DFT results

adsorbate-free Mo(110) against non-crystalline Si3N4 with 4.3 NH2 and 4.3 NH per square nanometre, initial uptake of bis(ethylbenzene)molybdenum after the inhibitor ethanol (100 Pa; a full layer wherever it stays), precursor at 10 Pa | transition-state theory on r2SCAN+rVV10 (no better than guessing on published processes) (remark: this method missed its lab check on sticking probabilities; first steps on ideal surfaces, not a film's selectivity; one patch of a glass that a learned potential made; the slab has a lower form; this approach missed its lab check on selectivity; uptake on Mo(110) is rough; uptake on Si3N4 is rough) | log10 of the uptake rate on Mo(110) over that on Si3N4 (150 °C) 7.6 | log10 of the uptake rate on Mo(110) over that on Si3N4 (250 °C) 6.3 | log10 of the uptake rate on Mo(110) over that on Si3N4 (350 °C) 5.4